[HSE06 hybrid DFT] 4H-SiC (space group P63mc), S on C's site next to a vacancy of Si, on the hexagonal site of C and the quasi-cubic site of Si, net spin 2 μB at charge 0 and 1 μB at charge -1 (remark: the spin is unsure; other motions may carry the capture; the carrier moves to other atoms on the way, and a lower barrier may exist; such barriers missed their lab check, and real ones can be far lower): Marcus barrier for electron capture in charge state 0 = 0.71 eV
[HSE06 hybrid DFT] Si (silicon), gold on a lattice site neighboring the silicon self-interstitial (Au_Si–Si_i), net spin 1 μB at charge 0 and 0 μB at charge -1, in a metastable form at charge 0 (remark: it has rearranged away from the named sites; one charge is never the lowest (negative U); other motions may carry the capture; the carrier changes its orbital on the way; one vibration describes it poorly; such barriers missed their lab check, and real ones can be far lower): activation barrier for capture of a hole at charge -1, Marcus model = 0.05 eV